Calculated properties

Pt₄Au [I4/m, #87], (101)-oriented surface, 10.0 Å slab | rev-vdW-DF2 (remark: doubtful: it includes the strain energy of another functional's geometry) | surface energy: 2.2 J/m²
Ag₂In₂GeO₆ [C2/m, #12], (010)-oriented surface, 9.5 Å slab | DFT (LDA) (remark: doubtful: it includes the strain energy of another functional's geometry) | surface energy: 1.2 J/m²
HfIrAl₂ [Cmcm, #63], (010)-oriented surface, 19.1 Å slab | rMS-RPBEl (remark: doubtful: it includes the strain energy of another functional's geometry) | surface energy: 1.9 J/m²
CoPtNi₂ [P4mm, #99], (110)-oriented surface, 7.4 Å slab | DFT (PBEsol) | surface energy: 2.5 J/m²
Co₃PtNi₃ [P6₃/m, #176], (0001)-oriented surface, 8.2 Å slab | DFT (r2SCAN) | surface energy: 2.0 J/m²
Sc₃Ni₂Ga [P4/mmm, #123], (101)-oriented surface, 12.0 Å slab | DFT (PBEsol) | surface energy: 1.8 J/m²
Ag8Cu [P-1], (100) surface, 9.4 Å film | r2SCAN+SOC (remark: doubtful: it includes the strain energy of another functional's geometry) | surface energy: 1.1 J/m²
BaSr₂Ca₃ [P4/mmm, #123], (110)-oriented surface, 9.7 Å slab | DFT (r2SCAN) (remark: doubtful: the cells may differ in a second way, such as a distortion that only some of them made, so their differences needn't come from the stated change) | surface energy: 0.4 J/m²
Rh₅Pt₄ [I4/mmm, #139], (001)-oriented surface, 3.8 Å slab | DFT (PBEsol) | surface energy: 2.6 J/m²
RbIO₃ (rubidium iodate) [Pmn2₁, #31], (110)-oriented surface, 10.9 Å slab | DFT (LDA) (remark: doubtful: it includes the strain energy of another functional's geometry) | surface energy: 0.4 J/m²
V₃Al [P4/mmm, #123], (110)-oriented surface, 6.5 Å slab | PET-OMat-S (machine-learned potential) | surface energy: 2.4 J/m²
CoPdCuSn [P3m1, #156], (112̄0)-oriented surface, 3.9 Å slab | MACE-MPA-0 (machine-learned potential) | surface energy: 1.0 J/m²
C54 titanium disilicide [Fddd, #70], (110)-oriented surface, 6.2 Å slab | DFT (r2SCAN) | surface energy: 2.0 J/m²
Zr₄NiGe [I422, #97], (100)-oriented surface, 6.5 Å slab | PET-OMat-S (machine-learned potential) | surface energy: 1.8 J/m²
Co₅Ni [P6̄2m, #189], (101̄0)-oriented surface, 3.7 Å slab | PET-OMat-S (machine-learned potential) | surface energy: 2.6 J/m²
TaRu₅ [P6̄2m, #189], (101̄0)-oriented surface, 16.4 Å slab | DFT (r2SCAN) | surface energy: 3.1 J/m²
VCo₅ [Cmmm, #65], (100)-oriented surface, 8.7 Å slab | MEAM (force field) | surface energy: 2.3 J/m²
Mg3Y3PdCu2 [P-62m], (10-10) surface, 12.8 Å film | DFT (PBEsol) | surface energy: 1.2 J/m²
LaAg2Zn [R-3m], (10-10) surface, 7.9 Å film | DFT (LDA) (remark: doubtful: it includes the strain energy of another functional's geometry) | surface energy: 1.0 J/m²
Heusler CeCu₂In, (110)-oriented surface, 7.0 Å slab | MACE-MPA-0 (machine-learned potential) | surface energy: 1.0 J/m²
Zr₄CN₃ [P4/mmm, #123], (110)-oriented surface, 9.2 Å slab | DFT (r2SCAN) | surface energy: 1.6 J/m²
IrAuSn4 [P4/mmm], (101) surface, 3.8 Å film | hybrid DFT (HSE06) (remark: doubtful: it includes the strain energy of another functional's geometry) | surface energy: 0.6 J/m²
CsHgFCl₂ [P2₁/m, #11], (010)-oriented surface, 4.5 Å slab | sX-LDA (remark: doubtful: it includes the strain energy of another functional's geometry) | surface energy: 0.2 J/m²
Cu₂GaAsSe₄ [I4̄2m, #121], (100)-oriented surface, 11.4 Å slab | r2SCAN+D3(BJ)+SOC (remark: doubtful: it includes the strain energy of another functional's geometry) | surface energy: 0.7 J/m²
Au2CuZn4 [R-3m], (0001) surface, 20.4 Å film | PET-OMat-S (machine-learned potential) | surface energy: 0.7 J/m²
Hf₄AuGaN₂ [P6̄m2, #187], (112̄0)-oriented surface, 6.4 Å slab | MACE-MPA-0 (machine-learned potential) | surface energy: 1.6 J/m²
wolframite-type gallium niobate, (010)-oriented surface, 16.7 Å slab | DFT (PBEsol) | surface energy: 1.2 J/m²
LaCuNiGe₂ [P4/nmm, #129], (100)-oriented surface, 4.2 Å slab | hybrid DFT (HSE06) (remark: doubtful: it includes the strain energy of another functional's geometry) | surface energy: 1.3 J/m²
VTaO4 [P21/c], (001) surface, 7.5 Å film | DFT (r2SCAN) | surface energy: 1.6 J/m²
MgZn2S2Te [Imm2], (100) surface, 6.0 Å film | hybrid DFT (HSE06) | surface energy: 0.4 J/m²
Zr3TiRh4 [P4/mmm], (110) surface, 6.6 Å film | DFT (r2SCAN) | surface energy: 1.6 J/m²
Mg3La3Pt2Pd [P-62m], (10-10) surface, 19.8 Å film | HSEsol (remark: doubtful: it includes the strain energy of another functional's geometry) | surface energy: 1.1 J/m²